First-principles data

- monoclinic NaCaSnBrCl₄ in No. 8: DD-RSH-CAM with spin-orbit coupling calculated excess of the least direct gap over the band gap by DD-RSH-CAM 0.02 eV
- Mg3P2 in Pn-3m: DD-RSH-CAM calculated excess of the least direct gap over the band gap by DD-RSH-CAM 0.13 eV
- Cs2Te2S in P21: DD-RSH-CAM with spin-orbit coupling calculated excess of the least direct gap over the band gap by DD-RSH-CAM 0.06 eV
- WMoSe2S2 in P-6m2: DD-RSH-CAM with spin-orbit coupling calculated excess of the least direct gap over the band gap by DD-RSH-CAM 0.00 eV
- monoclinic NaCuAl₂Te₄ in No. 7: DD-RSH-CAM with spin-orbit coupling calculated excess of the least direct gap over the band gap by DD-RSH-CAM 0.00 eV
- triclinic K₄Te₃S₃ in No. 1: DD-RSH-CAM with spin-orbit coupling calculated excess of the least direct gap over the band gap by DD-RSH-CAM 0.16 eV
- tetragonal Cu₂ZnSiSe₄ (copper zinc silicon selenide) in No. 82: DD-RSH-CAM with spin-orbit coupling calculated excess of the least direct gap over the band gap by DD-RSH-CAM 0.00 eV
- orthorhombic RbSc₂F₇ in No. 65: DD-RSH-CAM with spin-orbit coupling calculated excess of the least direct gap over the band gap by DD-RSH-CAM 0.04 eV
- Mg2Cd4Ge2Te3Se5 in P3m1: DD-RSH-CAM with spin-orbit coupling calculated excess of the least direct gap over the band gap by DD-RSH-CAM 0.24 eV
- tetragonal TaO₂Br (tantalum dioxybromide) in No. 123: DD-RSH-CAM with spin-orbit coupling calculated excess of the least direct gap over the band gap by DD-RSH-CAM 0.00 eV
- tetragonal ZnBe₃Se₄ in No. 115: DD-RSH-CAM with spin-orbit coupling calculated excess of the least direct gap over the band gap by DD-RSH-CAM 0.00 eV
- tetragonal LiAl₂AsS₂ in No. 119: DD-RSH-CAM with spin-orbit coupling calculated excess of the least direct gap over the band gap by DD-RSH-CAM 0.00 eV